Calculated properties

LaAsS (space group Pnma) / HSE06 / calculated band gap 0.59 eV
TiAs (space group P63/mmc) / r2SCAN / formation energy -1.02 eV/atom
GaAl5O9 (space group P3c1) / an optimally tuned hybrid with spin-orbit coupling / calculated band gap 8.80 eV
Ta17Zn5 (space group P2/m) / r2SCAN / formation energy 0.02 eV/atom
SrSiF6 (space group R-3) / G₀W₀@r²SCAN (with r²SCAN's spin-orbit coupling added) / calculated least direct gap by G0W0 with spin-orbit coupling 12.95 eV / calculated excess of the least direct gap over the band gap by G0W0 with spin-orbit coupling 0.00 eV
BaTi6O12 (space group R-3) / r2SCAN / shear modulus 76 GPa / Young's modulus 194 GPa
(010) GaOCl surface (space group Pca2_1) / r²SCAN+rVV10 / surface energy 0.09 J/m2
TaVCo (space group Amm2) / r2SCAN / magnetic moment 0.00 μB/atom
Sc2(CO3)3 (space group R32) / r2SCAN / calculated band gap 4.49 eV
Sc2ReSi2 (space group Immm) / r2SCAN / mean energy of a set of vacancies 2.61 eV
BaMgBeAl2N4 (space group P42/m) / r2SCAN / volume 11.8 Å³/atom
Ti4Al2Sb (space group P4/nmm) / r2SCAN / largest atomic moment 0.52 μB / magnetisation 0.00 T / size of the spin polarisation at Fermi level 0.00 % / lead of parallel spins over the best other order -7.4 meV per magnetic atom
(10-2) Ti2BN surface (space group P2_1/m) / r2SCAN / surface energy 2.42 J/m2
YPd4Cu6Au2 (space group Cm) / r2SCAN / volume 14.6 Å³/atom
Ca3Sn2O7 (space group Cmc21), (010) surface / r2SCAN / surface energy 1.27 J/m2
RaTiO3 (space group P63/mmc), (10-12) surface / r²SCAN+rVV10 / surface energy 1.33 J/m2
LiBeVO4 (space group I-4) / r²SCAN+U / magnetic moment 0.00 μB/atom
Tl4Sn5S12 (space group P-1) / r²SCAN+rVV10 / bulk modulus 32 GPa
(160) K2Pt8P surface (space group Amm2) / r2SCAN / surface energy 1.15 J/m2
Tl2TiO3 (space group Pnma) / an optimally tuned hybrid (PBE-based, with a spin-orbit correction) / calculated excess of the least direct gap over the band gap, by the optimally tuned hybrid 0.04 eV
Ag16Al16GeTe7S24 (space group P2) / r²SCANh / formation energy -0.77 eV/atom
MgHf4Ti7N12 (space group P2/m) / r2SCAN / density 8.35 g/cm³ / cohesive energy 6.76 eV/atom / states at Fermi level 0.354 per eV per atom
Sn3WTeSe4 (space group Pc) / HSE06+D3 / magnetic moment 0.00 μB/atom
(001) RaRhAl4 surface (space group Pmma) / r2SCAN / work function 1.79 eV
Na2Ti2As2O (space group I4/mmm), face: (0 0 1) / r2SCAN / mean surface energy of the equilibrium shape 0.54 J/m² / share of the equilibrium shape on its main form of face 60 % / flatness of the equilibrium shape 3 / elongation of the equilibrium shape 1 / sphericity of the equilibrium shape 0.76 / formation energy of a 5 nm particle -1.341 eV per atom
GaAsS4 (space group I-4), neutral As vacancy, As-rich / r²SCAN+rVV10 / formation energy 2.37 eV
Cu24Al7Pb (space group Fm-3m) / r2SCAN / shear modulus 35 GPa / Young's modulus 97 GPa
Zn2Ti3O8 (space group P63mc) / HSE06 / calculated band gap 4.12 eV
NaTa4Ni20Cu4Te4 (space group I4/mmm) / r²SCAN+rVV10 / bulk modulus 76 GPa
Ca2Be19N14 (space group P1) / r²SCANh / calculated band gap 3.60 eV
LuSc2WRu4 (space group R-3m) / r2SCAN / volume 16.3 Å³/atom
Mn8Co13As8 (space group I-4m2), elements: metals / r2SCAN / energy of the cheapest swap of two unlike atoms 0.81 eV